Compound & Symmetry & System & Method & Remark & Result & lab value \\
\hline
Cr2Co4P3 & Pnma & - & r2SCAN & - & modulus of rigidity 113 GPa; Young's modulus E 283 GPa & - \\
MgGeP2 & I-42d & - & r²SCAN+rVV10 & - & modulus of rigidity 34 GPa; Young's modulus E 89 GPa & - \\
CsMoN2 & Fd-3m & double counting: fixed, bands: r2scan, kelvin: 600 & r²SCAN+DMFT at 600 K with a fixed double counting, paramagnetic & - & DMFT spectral gap in the paramagnetic state 0.0 eV; DFT+DMFT mass enhancement factor 1.10; Sommerfeld parameter γ per f.u. in dynamical mean-field theory (DMFT) 3.7 mJ/(mol K²); largest long-lived local moment along one axis in paramagnetic DMFT 0.12 μB; maximum root-mean-square z component of the instantaneous local moment in DMFT 1.66 μB & - \\
SrS3O9 & C2 & - & G0W0 from r²SCAN & - & minimum direct gap from r²SCAN-based G₀W₀ 7.02 eV; minimum direct gap minus fundamental gap from G0W0 on top of r2SCAN 0.06 eV & - \\
(100) Cd7Cr22S40 surface & C2 & - & r2SCAN & may be polar & surface energy 0.80 J/m^2 & - \\
Tl2MgO4 & Fd-3m & - & HSE06 & - & calculated direct band gap 1.70 eV & - \\
Sr3LaScN4 & P-1 & - & r2SCAN & - & net magnetic moment μ 0.00 Bohr magnetons per atom & - \\
CdSe & I432 & - & HSE06 & - & calculated band gap E_g 1.50 eV & CdSe (hexagonal, P63mc): band gap = 1.8 eV \\
LiTa12O12 & P4/mmm & - & r2SCAN & - & modulus of rigidity 171 GPa; Young's modulus E 426 GPa & - \\
Sc2ZrO5 & Cc & - & r2SCAN & - & net magnetic moment μ 0.00 Bohr magnetons per atom & - \\
(01-1) NaFe4N4 surface & P1 & - & r2SCAN & - & surface energy 1.12 J/m^2 & - \\
Zr3CoZn & Cmcm & - & r2SCAN & - & mass density 7.11 g/cm3; energy relative to the most stable decomposition products 122 meV per atom; cohesive energy 4.79 eV per atom; D(E_F) 0.64 per eV per atom & - \\
Sr4SnO5 & Cm & - & r2SCAN & - & net magnetic moment μ 0.00 Bohr magnetons per atom & - \\
WCo4Pd5 & Cmmm & - & r2SCAN & - & V/N 13.4 A^3/atom & - \\
SrTi2H6 & P21/m & - & r2SCAN & - & V/N 10.7 A^3/atom & - \\
CoRhBi & F-43m & - & r²SCAN+rVV10 & - & mass density 11.49 g/cm3; energy relative to the most stable decomposition products 449 meV per atom; cohesive energy 4.14 eV per atom; D(E_F) 1.10 per eV per atom & - \\
Y2Ti3B2 & P2/m & - & PET-OMat, harmonic, on a structure that the potential relaxed and DFT didn't & - & lowest Γ-point optical phonon frequency from a machine-learned potential (negative if imaginary) 12 cm^-1; MLIP highest zone-center phonon frequency without the non-analytical correction 780 cm^-1; lowest phonon frequency at cell-doubling wavevectors from a machine-learning potential (negative if imaginary) -91 cm^-1; largest imaginary phonon frequency from a machine-learning potential (given as negative, 0 if none) -91 cm^-1; highest phonon frequency from a machine-learned interatomic potential 784 cm^-1 & - \\
(11-20) CaMgMnP2 surface & P3m1 & - & r2SCAN & - & surface energy 1.05 J/m^2 & - \\
BaZn3O4 & Pnma & - & r2SCAN & - & mass density 5.86 g/cm3; cohesive energy 4.11 eV per atom & - \\
SiO(SO3) & Pmc21 & - & r²SCAN+rVV10 & - & V/N 14.9 A^3/atom & - \\
GeN & Pnnm & - & r2SCAN & - & mass density 4.90 g/cm3; cohesive energy 4.37 eV per atom & - \\
CoFeSc2GaO7 & Pmma & - & r²SCAN+U & - & modulus of rigidity 72 GPa; Young's modulus E 192 GPa & - \\
Cu2CSe3 & C2 & - & r²SCAN+rVV10 & - & mass density 5.45 g/cm3; energy relative to the most stable decomposition products 93 meV per atom; cohesive energy 4.06 eV per atom; D(E_F) 0.34 per eV per atom & - \\
NiSc2O4 & Pnma & - & r²SCAN+U & - & ΔE_f -3.03 eV per atom & - \\